O vacancy near the interface of amorphous Al₂O₃ on monolayer MoS₂, layer: amorphous Al₂O₃, distance from interface 2: 5.3 Å, bonded atoms: 3 Al
functional: TASK
remark: one site in one model; one charge is only metastable; a nearby site is lower; a lower state of another sort isn't counted; not converged with the cell's size; a lower structure may be missing; the same calculation in HSE06 missed its lab check
trap level E_t(+2/+1) measured from E_V of the MoS₂ monolayer: 3.57 eV
trap level E_t(+2/0) measured from E_V of the MoS₂ monolayer: 2.80 eV